Crystal	Symmetry	System	Method	Remark	Result
clean Mo(110)	-	N atom (bonded to 2 C and Si, and to Mo of the surface) of intact adsorbed SiH3(NMe2), coverage 0.89 × 10¹⁴ cm⁻²	RPBE ΔSCF on r2SCAN+rVV10 geometries	its lab check passed, but had no case like this; at best metastable, as a reacted form is lower	core-level N 1s binding energy (from the Fermi level, calibrated to one measured line) 398.88 eV
transition state for F diffusion into W(110)	-	adsorbed F at 10.5 nm⁻² (6/cell), least-bound atom only, rest left on the surface, connecting its best site in the top 2.15 Å with its best site 2.15–4.3 Å into the slab	rev-vdW-DF2	the saddle leads to a state with another adatom moved	height of F above the clean surface's top atoms -2.06 Å; distance from F to the nearest W 1.97 Å; distance from F to the nearest other F of the layer 4.08 Å; Bader charge of F -0.82 e
β-gallia	C2/m	Fe_Ga-Li_Ga, charge 0, spin 5/2, on the Ga site with 4 O at a mean 1.84 Å and the Ga site with 6 O at a mean 2.00 Å, about C1 symmetry, nucleus: O with 2 Ga at 1.83 to 1.98 Å and 1 Fe at 1.94 Å, 1.94 Å from the atom with the most spin	DFT-HSE06	-	net p spin on the atom (in its PAW sphere) 0.092 electrons
interstitial C near the interface of nitrided SiO2 on 4H-SiC(11-20)	-	5.3 Å into the amorphous SiO2 from interface 2, bonded to 1 O + 1 Si at charge +2, bonded to 1 O + 2 Si at charge -1	TASK	one site in one model; includes a wider rearrangement of the stack; the same calculation in HSE06 missed its lab check	effective correlation energy U (charge +1) -0.11 eV; effective correlation energy U (charge 0) 3.70 eV
hafnium metal	P63/mmc	Ir_Hf center	DFT-r2SCAN	not checked against measurements	solution energy (against bulk Ir) -0.76 eV
diamond cubic Si	Fd-3m	Zn on Si's site next to interstitial C, net spin 1 μB at charge -1 and 0 μB at charge -2, in a metastable form at charge -1	HISS	the same atoms are lower as another defect; such barriers missed their lab check, and real ones can be far lower	classical capture barrier from the configuration-coordinate curves (electron capture at charge -1) 0.00 eV; Marcus capture barrier (electron capture at charge -1) 0.00 eV; Marcus capture barrier (hole capture at charge -2) 2.49 eV
h-boron nitride	P63/mmc	C_B-C_N, experimental lattice parameters, q = 0, point group C_2v	DFT-PBEsol	-	bond length C-C (at the defect) 1.377 Å
hafnium zirconate	Pc	F_O-Si_Hf, polar ortho. phase, Hf and Zr (001) planes stacked alternately, O site of coordination number 4, net charge -1, C1 defect symmetry	RPBE at r2SCAN's lattice	-	mean distance from Si to 2 O neighbours (for the defect's Si) 1.797 Å; bond length F-Hf (at the defect) 2.120 Å